Calculated properties

DFT (r2SCAN) gives a Zn atom (bonded to 4 O at 1.88 to 2.15 Å) in low-density a-InGaZnO4 (ρ = 5.53 g/cm³) (pristine, quenched model 4) (remark: such values missed their lab check; a learned potential made the glass) a ⁶⁷Zn quadrupole coupling constant (C_Q) of 33.8 MHz and a quadrupole asymmetry parameter η of 0.38.
LAK on r²SCAN geometries predicts that a Zn atom (bonded to 4 O; 3.96 Å from the defect) at an O vacancy holding two H (charge +2; as one H on metal and a hydroxyl; the missing O was bonded to 3 In and 1 Zn; nearest metals Zn at 1.9 Å, In at 2.0 Å, In at 2.3 Å, In at 2.9 Å and Zn at 3.7 Å) in amorphous In-Ga-Zn oxide (In:Ga:Zn = 1:1:2) (remark: such values missed their lab check; a learned potential made the glass) has a ⁶⁷Zn quadrupole coupling constant (C_Q) of 25.9 MHz.
HSE06 on r²SCAN geometries gives a Zn atom (bonded to 5 O; 3.28 Å from the defect) at an O vacancy holding one H (charge -1; as H on metal; the missing O was bonded to 1 Ga and 3 Zn; nearest metals Ga at 1.8 Å, Zn at 1.9 Å, Zn at 2.2 Å, Zn at 2.6 Å and Zn at 3.3 Å) in amorphous mixed oxide of indium, gallium and zinc in the atomic proportions 1:3:6 (remark: such values missed their lab check; a learned potential made the glass; metals trap two of the electrons, and in HSE06 such forms are almost never as stable as charge +1) a ⁶⁷Zn quadrupole coupling constant (C_Q) of 15.4 MHz.
HSE06 on r²SCAN geometries predicts that a Zn atom (bonded to 4 O; 3.68 Å from the defect) at an O vacancy holding one H (charge -1; as H on metal; the missing O was bonded to 1 In and 3 Zn; nearest metals Zn at 1.8 Å, Zn at 2.1 Å, In at 2.2 Å, Zn at 2.4 Å and Zn at 3.3 Å) in amorphous In-Zn mixed oxide with a molar In-to-Zn ratio of 1:1 (remark: such values missed their lab check; a learned potential made the glass; it may ionize in a larger cell; metals trap two of the electrons, and in HSE06 such forms are almost never as stable as charge +1) has a ⁶⁷Zn quadrupole coupling constant (C_Q) of -14.9 MHz.
DFT (r2SCAN) gives a Zn atom (bonded to 4 O; 2.84 Å from the defect) at interstitial H (charge -1; as a hydroxyl; nearest metals In at 2.6 Å, In at 2.7 Å, In at 2.7 Å, Zn at 2.8 Å and Ga at 2.9 Å) in amorphous In-Ga-Zn oxide (In:Ga:Zn = 5:1:6) (remark: such values missed their lab check; a learned potential made the glass; metals trap two of the electrons, and in HSE06 such forms are almost never as stable as charge +1; includes a lasting rearrangement of the glass; the sign means little, as η is near 1) a ⁶⁷Zn quadrupole coupling constant (C_Q) of 18.1 MHz and a quadrupole asymmetry parameter η of 0.95.
DFT (r2SCAN) gives a Zn atom (bonded to 4 O at 1.91 to 2.07 Å) in amorphous In-Zn oxide (In:Zn = 1:5) (defect-free, quenched sample 2) (remark: such values missed their lab check; a learned potential made the glass) a ⁶⁷Zn quadrupole coupling constant (C_Q) of 24.7 MHz and a quadrupole asymmetry parameter η of 0.66.
DFT (r2SCAN) predicts that a Zn atom (neighbours O at 1.98, 2.07 and 2.14 Å; H at 1.86 Å; nearest metal Ga at 2.50 Å; 1.41 Å from the defect) at an O vacancy holding one H (charge -1; as H on metal; the missing O was bonded to 1 In, 1 Ga and 2 Zn; nearest metals Zn at 1.4 Å, Ga at 1.6 Å, Zn at 2.3 Å, In at 2.4 Å and Ga at 3.4 Å) in amorphous In-Ga-Zn oxide (In:Ga:Zn = 1:3:2) (remark: such values missed their lab check; a learned potential made the glass; it may ionize in a larger cell; metals trap two of the electrons, and in HSE06 such forms are almost never as stable as charge +1; the sign means little, as η is near 1) has a ⁶⁷Zn quadrupole coupling constant (C_Q) of 11.2 MHz and a quadrupole asymmetry parameter η of 0.92.
LAK on r²SCAN geometries gives a Zn atom (bonded to 4 O; 3.89 Å from the defect) at an O vacancy (charge 0; the missing O was bonded to 1 In and 3 Zn; nearest metals Zn at 1.7 Å, Zn at 1.9 Å, In at 2.2 Å, Zn at 2.4 Å and Zn at 3.1 Å) in amorphous In-Zn mixed oxide with a molar In-to-Zn ratio of 1:3 (remark: such values missed their lab check; a learned potential made the glass; it may ionize in a larger cell; the sign means little, as η is near 1) a ⁶⁷Zn quadrupole coupling constant (C_Q) of 16.4 MHz.
LAK on r²SCAN geometries predicts that a Zn atom (bonded to 3 O at 1.89 to 1.98 Å) in amorphous mixed oxide of indium, gallium and zinc in the atomic proportions 4:2:3 (pristine, quenched model 3) (remark: such values missed their lab check; a learned potential made the glass) has a ⁶⁷Zn quadrupole coupling constant (C_Q) of 48.8 MHz.
LAK on r²SCAN geometries predicts that a Zn atom (bonded to 4 O; 2.42 Å from the defect) at interstitial H (charge -1; as a hydroxyl; nearest metals Zn at 2.2 Å, Zn at 2.4 Å, Zn at 2.4 Å, Ga at 2.6 Å and In at 2.9 Å) in amorphous In-Ga-Zn oxide (In:Ga:Zn = 1:1:4) (remark: such values missed their lab check; a learned potential made the glass; it may ionize in a larger cell; metals trap two of the electrons, and in HSE06 such forms are almost never as stable as charge +1) has a ⁶⁷Zn quadrupole coupling constant (C_Q) of 10.3 MHz.
DFT (r2SCAN) gives a Zn atom (bonded to 4 O at 1.93 to 2.09 Å) in amorphous mixed oxide of indium, gallium and zinc in the atomic proportions 5:1:3 (pristine, quenched model 2) (remark: such values missed their lab check; a learned potential made the glass) a ⁶⁷Zn quadrupole coupling constant (C_Q) of 23.7 MHz and a quadrupole asymmetry parameter η of 0.52.
HSE06 on r²SCAN geometries gives a Zn atom (bonded to 4 O; 3.98 Å from the defect) at an O vacancy holding one H (charge +1; as H on metal; the missing O was bonded to 4 Zn; nearest metals Zn at 1.7 Å, Zn at 2.1 Å, Zn at 2.7 Å, Zn at 2.7 Å and Ga at 3.2 Å) in amorphous Ga-Zn oxide (Ga:Zn = 1:5) (remark: such values missed their lab check; a learned potential made the glass) a ⁶⁷Zn quadrupole coupling constant (C_Q) of 31.9 MHz.